Calculated properties

[r2SCAN+U] CuVF8 (P-1): ρ = 3.34 g/cm3, energy relative to the most stable decomposition products = 11 meV/atom
[r2SCAN meta-GGA] MoNiP2 (P63/mmc): ρ = 6.72 g/cm3, energy relative to the most stable decomposition products = -31 meV/atom, crystal binding energy relative to isolated atoms = 4.89 eV per atom, density of states at the Fermi level = 0.26 per eV per atom
[r2SCAN+rVV10] YTiSi (P4/nmm): ρ = 4.45 g/cm3, energy relative to the most stable decomposition products = -32 meV/atom, crystal binding energy relative to isolated atoms = 5.45 eV per atom
[r2SCAN meta-GGA] SrO (P3m1): ρ = 4.50 g/cm3, crystal binding energy relative to isolated atoms = 5.13 eV per atom; vs measured: SrO (Fm-3m): cohesive energy 5.2 eV per atom (atomization enthalpy at 298 K, from measured heats, thermochemical cycle); SrO (rock salt, Fm-3m): density 4.99 g/cm³ (300 K, X-ray density)